DFT results

Compound  Symmetry  Method  Result
Ga₁₄InMg  Amm2  DFT-r2SCAN  magnesium electric field gradient (Vzz) 0.75 ×10²¹ V/m²; (Vxx − Vyy)/Vzz at the Mg site 0.03; Mg quadrupolar coupling constant CQ (absolute value) 3.60 MHz; max. NQR freq. (Mg) 1.08 MHz; indium electric field gradient (Vzz) 2.63 ×10²¹ V/m²; (Vxx − Vyy)/Vzz at the In site 0.28
defect chalcopyrite Al₂CdSe₄  I-4  r²SCAN+rVV10  mean Bader effective charge QB of Cd 0.81 e; mean Bader effective charge QB of Al 2.22 e; mean Bader effective charge QB of Se -1.32 e